When tetragonal Ca2TiMoO6 (#87) is calculated with rSCAN, the density of states within about 0.2 eV of the Fermi energy is 0.321 states/eV per atom and the spin polarization near EF is 79.38 %.

We ran GGA-PBE on tetragonal PrAg2Si2 (#139) and found that its density of states within about 0.2 eV of the Fermi energy is 1.347 states/eV per atom, its spin polarization near EF is 80.05 % and its largest local magnetic moment (spin contribution) is 2.029 μ_B.